amorphous SiO2 with 4.1 OH per nm², bis(ethylcyclopentadienyl)ruthenium adsorbed on a full inhibitor layer of (dimethylamino)trimethylsilane (bound by SiMe3(NMe2) + H* → SiC3H9* + C2H7N; 2.8 per nm²), 1.45 nm² cell / HSE06-D3(BJ)//r2SCAN+rVV10 (remark: not checked against measurements; one patch of a glass that a learned potential made; the slab has a lower form) / molecular adsorption energy (negative if bound) -0.69 eV